B₂CoCr₂ (#71); DFT (r2SCAN); formation energy per atom -0.27 eV per atom
BaCaPd2In2 (P-3m1); DFT (r2SCAN); formation energy per atom -0.68 eV per atom
ZrTi6Ge4 (R-3m); DFT (r2SCAN); formation energy per atom -0.66 eV per atom
K2GeVF6 (P-1); r²SCAN+U; formation energy per atom -2.74 eV per atom
BaF₁₁Sn₂ (#65); DFT (r2SCAN); formation energy per atom -2.81 eV per atom
MgRh₄TiZn₂ (#123); DFT (r2SCAN); formation energy per atom -0.69 eV per atom
Cl₂Se₂Th (#12); r²SCAN+rVV10; formation energy per atom -1.89 eV per atom
AlCoZr₄ (#124); DFT (r2SCAN); formation energy per atom -0.24 eV per atom
CaSe₄Y₂ (#62); r²SCAN+rVV10; formation energy per atom -2.24 eV per atom
Ca₂Cu₃O₁₀Ra₂Tl₂ (#44); DFT (r2SCAN); formation energy per atom -1.72 eV per atom
Ba₂PdSn (#160); r²SCAN+rVV10; formation energy per atom -0.65 eV per atom
Y2Au4ZnIn (P4/mmm); DFT (r2SCAN); formation energy per atom -0.71 eV per atom
Nb3VGa2C2 (P3m1); DFT (r2SCAN); formation energy per atom -0.58 eV per atom
Zr3Ni3As4 (I-43d); DFT (r2SCAN); formation energy per atom -0.94 eV per atom
Al₃FeGe₂La₃ (#189); DFT (r2SCAN); formation energy per atom -0.62 eV per atom
F₈Gd₂LiNa (#63); DFT (r2SCAN); formation energy per atom -3.95 eV per atom
thallium borohydride (#44); DFT (r2SCAN); formation energy per atom -0.07 eV per atom
BiI₃O₉ (#14); DFT (r2SCAN); formation energy per atom -0.52 eV per atom
Ag₂In₉La₃ (#71); DFT (r2SCAN); formation energy per atom -0.50 eV per atom
Ba₃O₉W₂Zn (#5); r²SCAN+U; formation energy per atom -2.65 eV per atom
PdAu6Al2 (C2/m); DFT (r2SCAN); formation energy per atom -0.28 eV per atom
MgSr₂Zn (#123); DFT (r2SCAN); formation energy per atom -0.07 eV per atom
I₆KRb₂V (#148); r²SCAN+U+rVV10; formation energy per atom -1.22 eV per atom
ZnGa8Al5 (I-4); DFT (r2SCAN); formation energy per atom 0.12 eV per atom